First-principles data

Crystal & Space group & Functional & Remark & Formation energy referenced to the C2/m phases of Al$_{4}$Se$_{3}$S$_{2}$ and Ga$_{4}$Se$_{3}$S$_{2}$ [meV per atom] \\
\hline
monoclinic Al$_{2}$Ga$_{2}$Se$_{3}$S$_{2}$ & No. 8 & MS0 & doubtful: it includes the strain energy of another functional's geometry & -50.40 \\